DFT results

Calculations on an O atom (bonded to 2 In and 2 Zn; 2.88 Å from the defect) at an O vacancy holding one H (charge -1; as H on metal; the missing O was bonded to 3 In; nearest metals In at 2.1 Å, In at 2.1 Å, In at 2.3 Å, In at 3.5 Å and Zn at 3.5 Å) in amorphous indium zinc oxide with an atomic In:Zn ratio of 1:5 with HSE06 on r2SCAN geometries (remark: such values missed their lab check; a learned potential made the glass; it may ionize in a larger cell; metals trap two of the electrons, and in HSE06 such forms are almost never as stable as charge +1) yield a quadrupole coupling C_Q of ¹⁷O of -3.04 MHz.

With HSE06-D3//r2SCAN+rVV10, we obtain for HCl on α-cristobalite SiO2(101) with 4.9 Si-CH3/nm² (molecularly adsorbed at 0.61 per nm²) (remark: not checked against measurements) an adsorption energy (negative if bound) of -0.34 eV.

Calculations on the reaction [C8H17S]* + MoCl5 → Cl* + [C8H17S]MoCl4 at a full inhibitor layer of 1-octanethiol (bound by OctSH + OH* → C8H17S* + H2O; 4.5 per nm²) on amorphous Al2O3 with 7.2 OH per nm² (1.11 nm² cell) with r2SCAN+rVV10 (remark: not checked against measurements; one patch of a glass that a learned potential made; the slab has a lower form) yield a reaction energy (from the separated reactants to the adsorbed products) of -1.14 eV.

With vdW-DF2, we obtain for PhSH adsorbed on Ru(0001), with a quarter layer of O in hcp hollows (2×2) (coverage 0.99 per nm², intact) (remark: at best metastable, as a reacted form is lower in r2SCAN+rVV10) a shortest bond from adsorbate S to surface Ru of 2.56 Å.

With r2SCAN+rVV10, we obtain for a surface Si atom (bonded to 3 Si; 0.7 Å below the surface's top heavy atom; one of 4 alike) of clean Si(100)-p(2×2) with buckled dimers a shortest bond length Si-Si of 2.33 Å and a longest bond length Si-Si of 2.34 Å.

Calculations on Cl on O's site in amorphous InGaZnO4 of low density (5.24 g/cm³) (at an O site originally bonded to Ga at 1.86 Å, Ga at 1.90 Å, Zn at 2.03 Å, Zn at 2.27 Å) with HSE06 (relaxed in HSE06) (remark: a learned potential made the glass; not checked against measurements; one site in one model; the ion has left its site, so it's more like an interstitial near a neutral vacancy; a lower form of another sort isn't counted) yield a transition level below conduction band (+1/-1) of -0.17 eV.

With PBEsol on r2SCAN geometries, we obtain for V substituting for Al at an intrinsic stacking fault (ISF) on (111) in Al (space group Fm-3m, no. 225) (remark: not checked against measurements; the reference site may not be converged; this method finds another magnetic state) a segregation energy (on the site nearest the fault plane, negative if bound) of 0.018 eV and a segregation energy (on the lowest site near the fault, negative if bound) of -0.033 eV.

Calculations on an H atom (neighbours Ga at 1.62 Å (which has 3 O), Ga at 1.78 Å (4 O); nearest O at 2.48 and 2.50 Å) at an O vacancy holding one H (charge -1; as H on metal; the missing O was bonded to 2 Ga and 1 Zn; nearest metals In at 1.8 Å, Zn at 2.1 Å, Ga at 2.7 Å, In at 3.0 Å and Ga at 3.1 Å) in amorphous In-Ga-Zn-O (In:Ga:Zn = 1:1:2) with r²SCAN (remark: such values missed their lab check, which had only other elements; a learned potential made the glass; it may ionize in a larger cell; metals trap two of the electrons, and in HSE06 such forms are almost never as stable as charge +1) yield a quadrupole coupling C_Q of ²H of 0.082 MHz and a field-gradient asymmetry η of 0.21.

With r2SCAN-D4//rev-vdW-DF2, we obtain for the sublimation 1/2 Ga2(dmae)2(Me)4(s) → GaC6H16NO(g) (molecular crystal, space group Pna21, hypothetical packing copied from the In analogue) (remark: the same calculation in rev-vdW-DF2 missed its lab check on differences between like compounds) a static sublimation energy (no vibrations) of 107.0 kJ/mol and a sublimation enthalpy at 298 K of 102.1 kJ/mol.

Calculations on the etch step *Hf + *OH + HF(g) + NH3(g) → *Hf-F + H2O(g) + NH3(g) (HF turning OH into H2O, with NH3 as the proton's relay) on hydroxylated HfO2(-111) in the monoclinic phase, with terminal OH at 2.3 per nm², bridging OH at 2.3 per nm² and H2O at 2.3 per nm² (1.31 nm² surface cell) with r2SCAN+rVV10 (remark: the saddle covers only a later part of the step) yield a lower bound on the transition state's imaginary frequency of 298 cm-1.

Calculations on polar orthorhombic ZrO2 (space group 29) with cation-site B at 6.25% and compensating O vacancies on 1.56% of the O sublattice (stress-free, one Zr30B2O63 SQS, homogeneous ferroelectric reversal, oxygen shifting across the cation planes via the Pbcm phase) with r2SCAN+rVV10 yield a volume per cation site (at the transition state) of 33.14 Å³ and a calculated band gap (at the transition state) of 4.05 eV.

With scalar-relativistic Hartree-Fock, we obtain for an isolated neutral Na–Mn atom pair (lowest electronic state found, relative to the separated-atom limit) (remark: not checked against measurements) an interaction energy (1 Å apart) of 60.78 eV, an interaction energy (1.1 Å apart) of 40.73 eV, an interaction energy (1.2 Å apart) of 27.40 eV, an interaction energy (1.3 Å apart) of 18.81 eV, an interaction energy (1.4 Å apart) of 13.39 eV and an interaction energy (1.5 Å apart) of 9.869 eV.

Calculations on interstitial K in monoclinic ZrO2 (space group P21/c) (in the lowest form on its migration path) with HSE (remark: a rival form or path lies close; not checked against measurements) yield a relaxation volume (charge +1, Fermi level at the valence band top) of 14.4 Å³ and a relaxation volume (charge +1, Fermi level at the conduction band bottom) of 13.8 Å³.

With PBE0-D3(BJ)//ωB97X-D3(BJ), we obtain for gaseous Rh(OH) (name: hydroxorhodium) (remark: not checked against measurements) a vertical ionization energy of 8.31 eV.

With r²SCAN, we obtain for P42/nmc tetragonal HfO2 containing 6.25% silicon on the metal sites (-3% biaxial strain relative to the polar phase's (001) plane, lowest-energy orientation for this phase, one Hf30Si2O64 SQS cell) (remark: the same calculation in r2SCAN+rVV10 missed its lab check; the tetragonal cell is distorted, and is tetragonal only on average) an energy relative to the polar Pca21 film of -42.3 meV per formula unit.

Calculations on the reaction Ti(N(CH3)2)2Cl2* → Ti(N(CH3)2)Cl2* + N(CH3)2* on Al-terminated γ-TiAl(110) with optB88-vdW//rev-vdW-DF2 (remark: this method puts whole depositions too far uphill) yield a reaction energy (each species adsorbed separately) of 0.05 eV.